Relaxed structures from a DFT study of the step RuCp2 → Ru(C5H5)* + C5H5* on bare W(110)

They can include metastable forms, forms that only their symmetry keeps from distorting, and reference structures, such as a clean host or a free molecule. Many lattices were held, and may come from another functional. Learned potentials proposed many of the starting structures, and made any amorphous part.

A slab (10 C, 10 H, 1 Ru and 64 W atoms), relaxed in r2SCAN+rVV10 with the first 32 atoms held:
85
Lattice="10.9511 0 0 -3.6504 10.3248 0 0 0 21" pbc="T T F"
W 0.913 1.291 4.75
W 3.65 1.291 4.75
W 6.388 1.291 4.75
W 9.126 1.291 4.75
W 0 3.872 4.75
W 2.738 3.872 4.75
W 5.475 3.872 4.75
W 8.213 3.872 4.75
W -0.913 6.453 4.75
W 1.825 6.453 4.75
W 4.563 6.453 4.75
W 7.301 6.453 4.75
W -1.825 9.034 4.75
W 0.913 9.034 4.75
W 3.65 9.034 4.75
W 6.388 9.034 4.75
W 0 0 6.985
W 2.738 0 6.985
W 5.476 0 6.985
W 8.213 0 6.985
W -0.913 2.581 6.985
W 1.825 2.581 6.985
W 4.563 2.581 6.985
W 7.301 2.581 6.985
W -1.825 5.162 6.985
W 0.913 5.162 6.985
W 3.65 5.162 6.985
W 6.388 5.162 6.985
W -2.738 7.744 6.985
W 0 7.744 6.985
W 2.738 7.744 6.985
W 5.475 7.744 6.985
W 0.913 1.289 9.237
W 3.641 1.297 9.2
W 6.381 1.295 9.229
W 9.122 1.295 9.217
W 0.024 3.88 9.201
W 2.76 3.867 9.222
W 5.488 3.875 9.197
W 8.228 3.874 9.22
W -0.915 6.457 9.222
W 1.82 6.457 9.21
W 4.562 6.451 9.223
W 7.3 6.454 9.219
W -1.842 9.034 9.201
W 0.886 9.045 9.223
W 3.639 9.019 9.183
W 6.373 9.037 9.223
W 6.401 5.149 11.346
W 0.912 5.184 11.347
W 3.656 5.187 11.335
W 2.722 7.736 11.343
W 8.2 7.768 11.349
W 1.839 10.272 11.341
W -0.891 2.619 11.416
W 1.841 2.619 11.429
W 7.326 2.608 11.416
W -1.829 5.193 11.365
W -0.012 7.738 11.357
W 5.474 7.72 11.362
W 4.529 10.291 11.398
W 7.249 10.304 11.396
W 2.702 0.005 11.491
W 4.613 2.584 11.481
Ru 9.077 1.313 13.217
C 4.438 0.775 13.309
C 2.24 1.501 13.488
C 3.13 2.684 13.505
H 5.292 0.131 13.6
C 3.063 0.282 13.584
C 4.521 2.229 13.591
H 1.25 1.536 13.924
H 2.822 3.617 13.963
H 5.23 2.67 14.282
H -0.789 9.837 14.323
H 0.014 0.077 15.227
C 8.734 0.094 15.184
C 10.047 0.647 15.2
H 6.735 1.083 15.162
C 7.812 1.171 15.171
C 9.931 2.069 15.241
C 8.549 2.392 15.2
H 8.13 3.389 15.202
H 4.839 9.367 15.157
H -0.207 2.779 15.285

A slab (10 C, 10 H, 1 Ru and 64 W atoms), relaxed in rev-vdW-DF2 with the first 32 atoms held:
85
Lattice="10.9511 0 0 -3.6504 10.3248 0 0 0 21" pbc="T T F"
W 0.913 1.291 4.75
W 3.65 1.291 4.75
W 6.388 1.291 4.75
W 9.126 1.291 4.75
W 0 3.872 4.75
W 2.738 3.872 4.75
W 5.475 3.872 4.75
W 8.213 3.872 4.75
W -0.913 6.453 4.75
W 1.825 6.453 4.75
W 4.563 6.453 4.75
W 7.301 6.453 4.75
W -1.825 9.034 4.75
W 0.913 9.034 4.75
W 3.65 9.034 4.75
W 6.388 9.034 4.75
W 0 0 6.985
W 2.738 0 6.985
W 5.476 0 6.985
W 8.213 0 6.985
W -0.913 2.581 6.985
W 1.825 2.581 6.985
W 4.563 2.581 6.985
W 7.301 2.581 6.985
W -1.825 5.162 6.985
W 0.913 5.162 6.985
W 3.65 5.162 6.985
W 6.388 5.162 6.985
W -2.738 7.744 6.985
W 0 7.744 6.985
W 2.738 7.744 6.985
W 5.475 7.744 6.985
W 0.913 1.291 9.245
W 3.642 1.297 9.21
W 6.381 1.295 9.239
W 9.122 1.295 9.23
W 0.023 3.877 9.211
W 2.759 3.867 9.23
W 5.487 3.874 9.207
W 8.227 3.873 9.23
W -0.914 6.456 9.232
W 1.82 6.457 9.22
W 4.562 6.451 9.234
W 7.3 6.454 9.231
W -1.841 9.035 9.21
W 0.887 9.044 9.232
W 3.639 9.022 9.193
W 6.374 9.037 9.232
W -0.888 2.621 11.438
W 1.84 2.617 11.446
W 7.328 2.607 11.433
W 6.403 5.149 11.372
W -1.826 5.192 11.389
W 0.914 5.183 11.372
W 3.659 5.187 11.359
W -0.014 7.736 11.379
W 2.721 7.736 11.368
W 5.471 7.72 11.385
W 8.199 7.765 11.375
W 1.84 10.273 11.363
W 4.53 10.289 11.42
W 7.252 10.303 11.417
W 2.702 0.005 11.5
W 4.609 2.585 11.493
Ru 9.082 1.31 13.254
C 4.449 0.766 13.355
C 2.242 1.489 13.518
C 3.13 2.677 13.537
H 5.311 0.12 13.649
C 3.071 0.271 13.613
C 4.525 2.224 13.623
H 1.24 1.52 13.949
H 2.816 3.62 13.991
H 5.248 2.687 14.298
H -0.794 9.8 14.333
C 8.732 0.081 15.214
C 10.051 0.635 15.238
H 6.722 1.077 15.19
C 7.807 1.164 15.2
C 8.549 2.389 15.235
H 8.128 3.394 15.238
H 4.834 9.347 15.186
H 0.024 0.06 15.271
C 9.936 2.062 15.282
H -0.195 2.777 15.332

A slab (10 C, 10 H, 1 Ru and 64 W atoms), relaxed in PBEsol with the first 32 atoms held:
85
Lattice="10.9511 0 0 -3.6504 10.3248 0 0 0 21" pbc="T T F"
W 0.913 1.291 4.75
W 3.65 1.291 4.75
W 6.388 1.291 4.75
W 9.126 1.291 4.75
W 0 3.872 4.75
W 2.738 3.872 4.75
W 5.475 3.872 4.75
W 8.213 3.872 4.75
W -0.913 6.453 4.75
W 1.825 6.453 4.75
W 4.563 6.453 4.75
W 7.301 6.453 4.75
W -1.825 9.034 4.75
W 0.913 9.034 4.75
W 3.65 9.034 4.75
W 6.388 9.034 4.75
W 0 0 6.985
W 2.738 0 6.985
W 5.476 0 6.985
W 8.213 0 6.985
W -0.913 2.581 6.985
W 1.825 2.581 6.985
W 4.563 2.581 6.985
W 7.301 2.581 6.985
W -1.825 5.162 6.985
W 0.913 5.162 6.985
W 3.65 5.162 6.985
W 6.388 5.162 6.985
W -2.738 7.744 6.985
W 0 7.744 6.985
W 2.738 7.744 6.985
W 5.475 7.744 6.985
W 0.912 1.29 9.22
W 3.641 1.297 9.181
W 6.381 1.296 9.214
W 9.122 1.295 9.204
W 0.024 3.878 9.186
W 2.759 3.868 9.204
W 5.489 3.875 9.181
W 8.228 3.873 9.205
W -0.914 6.456 9.206
W 1.82 6.457 9.194
W 4.562 6.451 9.207
W 7.3 6.453 9.205
W -1.842 9.034 9.184
W 0.886 9.043 9.206
W 3.639 9.021 9.169
W 6.374 9.037 9.207
W 6.403 5.147 11.315
W -1.827 5.194 11.333
W 0.913 5.185 11.316
W 3.658 5.189 11.304
W -0.013 7.736 11.325
W 2.722 7.736 11.314
W 5.472 7.72 11.329
W 8.2 7.765 11.318
W 1.842 10.27 11.312
W 2.703 0.006 11.445
W -0.89 2.623 11.385
W 1.841 2.617 11.396
W 4.606 2.584 11.44
W 7.331 2.604 11.382
W 4.531 10.289 11.37
W 7.246 10.302 11.366
C 4.434 0.766 13.242
Ru 9.089 1.311 13.192
C 2.233 1.476 13.414
C 3.124 2.672 13.426
H 5.307 0.115 13.524
C 3.066 0.264 13.532
C 4.518 2.218 13.538
H 1.232 1.508 13.858
H 2.809 3.608 13.901
H 5.222 2.658 14.25
H -0.784 9.813 14.277
C 8.736 0.092 15.118
C 10.055 0.637 15.141
H 6.731 1.099 15.089
C 7.819 1.179 15.102
C 8.567 2.398 15.135
H 8.152 3.406 15.136
H 4.83 9.357 15.093
H 0.027 0.056 15.174
C 9.95 2.062 15.182
H -0.176 2.773 15.233
